Simulation summary

amorphous Si2N2O, reaction Si-N + HBr → Si-Br + H-N of one molecule with one Si-N bond, at one 1.73 Å bond picked for a low transition state, with the attacked Si bonded to 1 O and 3 N, and the leaving N to 3 Si at angles of 93° and 156° to the bond, with the molecule beside it, before it reacts
functional: r2SCAN+rVV10
remark: a learned potential made the glass
Bader charge of the attacked Si: 3.09 e
Bader charge of the leaving N: -2.30 e
Bader charge of the molecule's Br: -0.27 e
Bader charge of the transferred H: 0.21 e

organosilicate glass (SiCOH) with one methyl group to each Si (modelled as Si22C22O33H66), reaction Si-O + H2O → Si-OH + H-O of one molecule with one Si-O bond, at one 1.65 Å bond picked for a low transition state and for a low product, with the attacked Si bonded to 3 O and 1 C, and the leaving O to 2 Si at an angle of 128° to the bond, in the product
functional: r2SCAN+rVV10
remark: the glass is a bond-switching model
Bader charge of the attacked Si: 3.14 e
Bader charge of the leaving O: -1.50 e
Bader charge of the molecule's O: -1.46 e
Bader charge of the transferred H: 0.68 e

Si40C44H60 model of a-SiC:H at 42 at% H, reaction Si-Si + NH3 → Si-NH2 + H-Si of one molecule with one Si-Si bond, at one 2.31 Å bond picked as typical, with the attacked Si bonded to 1 H, 2 C and 1 Si, and the leaving Si to 2 C and 2 Si at angles of 103°, 113° and 114° to the bond, before the molecule comes
functional: r2SCAN+rVV10
remark: the glass is a bond-switching model
Bader charge of the attacked Si: 2.11 e
Bader charge of the leaving Si: 1.54 e

amorphous SiOCN with 11% H (modelled as Si40O40N18C10H14), reaction Si-C + HF → Si-F + H-C of one molecule with one Si-C bond, at one 1.88 Å bond picked as typical, with the attacked Si bonded to 2 O, 1 N and 1 C, and the leaving C to 2 H and 2 Si at angles of 106°, 106° and 129° to the bond, with the molecule beside it, before it reacts
functional: r2SCAN+rVV10
remark: the glass is a bond-switching model
Bader charge of the attacked Si: 3.11 e
Bader charge of the leaving C: -1.50 e
Bader charge of the molecule's F: -0.80 e
Bader charge of the transferred H: 0.75 e

glassy SiO2, reaction Si-O + HBr → Si-Br + H-O of one molecule with one Si-O bond, at one 1.64 Å bond picked for a low transition state, with the attacked Si bonded to 4 O, and the leaving O to 2 Si at an angle of 128° to the bond, in the product
functional: r2SCAN+rVV10
remark: a learned potential made the glass
Bader charge of the attacked Si: 3.14 e
Bader charge of the leaving O: -1.46 e
Bader charge of the molecule's Br: -0.68 e
Bader charge of the transferred H: 0.66 e

methylated silica glass (SiCOH) with three Si atoms per methyl group (simulation cell Si30C10O55H30), reaction Si-CH3 + H2O → Si-OH + CH4 of one molecule with one Si-CH3 bond, at one 1.83 Å bond picked as typical, with the attacked Si bonded to 3 O and 1 C, and the leaving C to 3 H and 1 Si at angles of 110°, 111° and 111° to the bond, at the transition state
functional: r2SCAN+rVV10
remark: the glass is a bond-switching model
Bader charge of the attacked Si: 3.20 e
Bader charge of the leaving C: -0.66 e
Bader charge of the molecule's O: -1.35 e
Bader charge of the transferred H: 0.44 e

x = 1.5 composition of a-SiOₓ modeled by Si44O66, reaction Si-Si + NH3 → Si-NH2 + H-Si of one molecule with one Si-Si bond, at one 2.36 Å bond picked for a low product, with the attacked Si bonded to 2 O and 2 Si, and the leaving Si to 2 O and 2 Si at angles of 97°, 115° and 117° to the bond, with the molecule beside it, before it reacts
functional: r2SCAN+rVV10
remark: the glass is a bond-switching model
Bader charge of the attacked Si: 2.08 e
Bader charge of the leaving Si: 1.52 e
Bader charge of the molecule's N: -1.27 e
Bader charge of the transferred H: 0.43 e

silicon-rich amorphous SiN:H network in which H makes up 13% of the atoms (Si52N56H16 cell), reaction Si-Si + HF → Si-F + H-Si of one molecule with one Si-Si bond, at one 2.6 Å bond picked for a low transition state, with the attacked Si bonded to 2 N and 2 Si, and the leaving Si to 1 N and 3 Si at angles of 109°, 112° and 126° to the bond, in the product
functional: r2SCAN+rVV10
remark: the glass is a bond-switching model
Bader charge of the attacked Si: 2.34 e
Bader charge of the leaving Si: 1.70 e
Bader charge of the molecule's F: -0.87 e
Bader charge of the transferred H: -0.66 e